Calculated properties

formula	space group	expt.	functional	result
CuTc2O6	P42/mnm, no. 136	-	a learned potential, on a structure that the potential relaxed and DFT didn't	volume of the MLFF-optimized structure without DFT optimization 10.53 Å³ per atom; ΔEf with both energy and relaxation from an ML potential instead of DFT -1.249 eV/atom; energy relative to competing phases from a machine-learning potential, on a geometry optimized with the potential but not with DFT 40 meV/atom
NiAs-type MnO	P63/mmc	MnO (Fm-3m): ordered moment 5 μB (for Mn, neutron diffraction)	r²SCAN+U	largest atom-resolved magnetic moment 4.20 μB; magnetisation μ0M 0.00 T; energy change from FM to the most stable non-FM ordering -135 meV per magnetic atom
ZrSiSe (zirconium silicon selenide)	P4/nmm, no. 129	-	r2SCAN	rigidity modulus 59 GPa; elastic modulus 143 GPa
Rh3Be5Si	Amm2	-	r2SCAN	formation energy -0.41 eV/atom
MnV3O4	I4/mmm, no. 139	-	r²SCAN+U	formation energy -2.08 eV/atom
LuSc(BO3)2	P-31c, no. 163	-	PBE	magnetic moment per atom 0.00 μB/atom
AuScSe2	R-3m, no. 166	-	r²SCAN+rVV10	formation energy -1.15 eV/atom
Gd3Ta2N6	I4/mmm, no. 139	-	r2SCAN	formation energy -1.57 eV/atom
LaWO3	Pnma, no. 62	-	r²SCAN+U	formation energy -2.77 eV/atom
GdBi2	C2/m, no. 12	-	r2SCAN	largest atom-resolved magnetic moment 7.15 μB; magnetisation μ0M 0.00 T; abs(P(EF)) 0.0 %; energy change from FM to the most stable non-FM ordering -17 meV per magnetic atom
FeOF (iron oxyfluoride)	Amm2, no. 38	-	r²SCAN+rVV10	formation energy -2.04 eV/atom
InGaCm2O6	P21/c, no. 14	-	r2SCAN	volume 12.5 Å³ per atom
Cu(OH)F (copper hydroxyfluoride)	Pc, no. 7	-	r²SCAN+rVV10	calculated density 4.67 g/cc; cohesive energy per atom 3.87 eV/atom
VAsO4	Cmmm, no. 65	-	r²SCAN+U	largest atom-resolved magnetic moment 1.44 μB; magnetisation μ0M 0.00 T; energy change from FM to the most stable non-FM ordering -118 meV per magnetic atom
Sc6BeSbP	P-6, no. 174	-	r2SCAN	calculated band gap 0.00 eV
LaZn5	P6/mmm, no. 191	-	PBE	calculated band gap 0.00 eV